{"compound": "LaAuN", "space_group": "P4/nmm", "method": "optPBE-vdW", "lowest ω_opt(Γ) (< 0 if imaginary) [cm-1]": 66.93}
{"compound": "D022 MoNi₃", "space_group": "I4/mmm", "method": "SevenNet-0 (machine-learned potential)", "lowest ω_opt(Γ) (< 0 if imaginary) [cm-1]": 162.0}
{"compound": "FePtNi", "space_group": "I4mm", "system": "biaxially strained by +0.8% in the (110) plane", "method": "DFT-PBEsol", "lowest ω_opt(Γ) (< 0 if imaginary) [cm-1]": 126.3}
{"compound": "WPt₂", "space_group": "Immm", "method": "BLYP", "lowest ω_opt(Γ) (< 0 if imaginary) [cm-1]": 92.97}